HSE06 gives the (011) facet of barium fluoride BaF₄ (P2₁/m, #11) (a half layer of F termination above a half layer of F and F, from the bulk band edges) an ionization energy of 9.45 eV.

HSE06 predicts that the (101) facet of strontium magnesium rhodium oxide Sr₂MgRhO₆ (I4/m, #87) (a half layer of Mg termination above O, from the bulk band edges) has an ionization energy of 5.02 eV.

r²SCAN gives the (112̄0) facet of magnesium indium gallium fluoride MgInGaF₆ (P312, #149) (F termination above F and F, from the bulk band edges) an ionization energy of 6.58 eV.

r2SCAN+rVV10 gives the (010) surface of NaInI4 (P21/c) (ending in 2 I (out of 3 I) over I, In, I (out of 3 I) and 2 Na, from the bulk band edges) an ionization energy of 6.75 eV.

HSE06 predicts that a (101̄1)-oriented O3-sodium chromium oxide surface (a half layer of Na termination above O, from the bulk band edges) has an ionization energy of 4.61 eV.

HSE06 predicts that a (101̄)-oriented calcium pyroniobate surface (P2₁, #4) (O termination above O and Ca, from the bulk band edges) has an ionization energy of 7.72 eV.

HSE06 predicts that a (110)-oriented strontium pyrotantalate surface (Cmcm, #63) (a half layer of O termination above Ta, 2 O, Ta, 2 O and Sr, from the bulk band edges) has an ionization energy of 6.82 eV.

r²SCAN predicts that the (110) facet of foordite (tin niobate) (O termination above Sn, a half layer of O, Nb, 2 O and O, from the bulk band edges) has an ionization energy of 5.75 eV.

r2SCAN+rVV10 gives the (10-1) surface of AgOCN (P21/m) (ending in O over C, from the bulk band edges) an ionization energy of 6.02 eV.

r2SCAN+U predicts that the (101) surface of CaCrP2O7 (P-1) (ending in 2 O over Cr, from the bulk band edges) has an ionization energy of 5.42 eV.

HSE06 predicts that a (100)-oriented 6H-perovskite Ba₃CaSb₂O₉ surface (a half layer of O termination above a half layer of O and O, from the bulk band edges) has an ionization energy of 6.99 eV.

r2SCAN+U predicts that a (010)-oriented mullite-type Bi₂Fe₂Ga₂O₉ surface (Bi termination above 2 O and Ga, from the bulk band edges) has an ionization energy of 5.63 eV.